Calculated properties

Q: What does DFT (PBE) give for Pt2HgIn (space group P4/mmm)?
A: The energy of formation is -0.2 eV/atom.

Task: estimate the DFT (r2SCAN) result for ZrCuAu$_{2}$ (space group #225).
Answer: energy of formation -0.4 eV/atom

Task: estimate the DFT (r2SCAN) result for Pd$_{2}$Bi (space group #139).
Answer: energy of formation -0.2 eV/atom

Q: What does r2SCAN+rVV10 give for Ca$_{2}$SiB$_{2}$O$_{7}$ (space group #113)?
A: The energy of formation is -3.1 eV/atom.

Q: What does DFT (r2SCAN) give for rock-salt YSe (space group Fm-3m)?
A: The energy of formation is -2.0 eV/atom.

Q: What does DFT (PBEsol) give for VSn$_{2}$ (space group #70)?
A: The energy of formation is -0.1 eV/atom.

Q: What does DFT (r2SCAN) give for W3ReGeAs5 (space group Cm)?
A: The energy of formation is -0.1 eV/atom.

Q: What does hybrid DFT (HSE06) give for Ba3Mg6Bi5Sb (space group Pnma)?
A: The energy of formation is -0.8 eV/atom.

Task: estimate the DFT (PBE) result for SrAl2 (space group Imma).
Answer: energy of formation -0.3 eV/atom

Task: estimate the DFT (r2SCAN) result for Ba$_{2}$IrPtGa$_{2}$ (space group #4).
Answer: energy of formation -0.7 eV/atom

Q: What does r2SCAN+rVV10 give for Cu4HfTe4 (space group P-43m)?
A: The energy of formation is -0.3 eV/atom.

Task: estimate the DFT (r2SCAN) result for YZnAsO (space group #129).
Answer: energy of formation -2.0 eV/atom

Q: What does DFT (r2SCAN) give for Zr3Be4 (space group Immm)?
A: The energy of formation is -0.1 eV/atom.

Task: estimate the r2SCAN+rVV10 result for Sr$_{4}$Bi$_{2}$O (space group #139).
Answer: energy of formation -1.7 eV/atom

Q: What does DFT (r2SCAN) give for ThPt$_{2}$Si$_{2}$ (space group #129)?
A: The energy of formation is -1.2 eV/atom.

Q: What does r2SCAN+rVV10 give for sulvanite Cu$_{3}$NbTe$_{4}$?
A: The energy of formation is -0.3 eV/atom.

Task: estimate the r2SCAN+U result for Sr$_{2}$NiO$_{3}$ (space group #71).
Answer: energy of formation -2.4 eV/atom

Q: What does DFT (PBE) give for NiBe$_{3}$ (space group #221)?
A: The energy of formation is -0.3 eV/atom.

Task: estimate the DFT (r2SCAN) result for GdScCBr (space group #160).
Answer: energy of formation -1.1 eV/atom

Task: estimate the r2SCAN+rVV10 result for Cs$_{2}$PbB$_{6}$O$_{12}$ (space group #148).
Answer: energy of formation -2.4 eV/atom

Task: estimate the rev-vdW-DF2 result for La$_{2}$SbI$_{2}$ (space group #164).
Answer: energy of formation -1.4 eV/atom

Q: What does HSE06+D3 give for Tl$_{2}$Cu$_{2}$GeS$_{4}$ (space group #68)?
A: The energy of formation is -0.4 eV/atom.

Q: What does DFT (r2SCAN) give for Ni7Pb4As6 (space group R-3m)?
A: The energy of formation is -0.2 eV/atom.

Task: estimate the DFT (r2SCAN) result for K$_{2}$Pb$_{2}$O$_{3}$ (space group #199).
Answer: energy of formation -1.4 eV/atom

Q: What does DFT (r2SCAN) give for YNiC$_{2}$ (space group #38)?
A: The energy of formation is -0.4 eV/atom.

Task: estimate the r2SCAN+rVV10 result for PbThSe3 (space group Pnma).
Answer: energy of formation -1.4 eV/atom

Task: estimate the DFT (r2SCAN) result for As2FeV (space group No. 31).
Answer: energy of formation -0.4 eV/atom

Task: estimate the DFT (r2SCAN) result for monoclinic GaAlO$_{3}$.
Answer: energy of formation -2.7 eV/atom

Task: estimate the DFT (r2SCAN) result for La$_{2}$GdAcO$_{6}$ (space group #6).
Answer: energy of formation -3.6 eV/atom

Q: What does DFT (r2SCAN) give for 1T-IrTe$_{2}$?
A: The energy of formation is -0.3 eV/atom.

Task: estimate the r2SCAN+rVV10 result for TlPb$_{2}$Br$_{4}$Cl$_{3}$ (space group #12).
Answer: energy of formation -1.0 eV/atom

Q: What does r2SCAN+rVV10 give for AuHg (space group #164)?
A: The energy of formation is 0.1 eV/atom.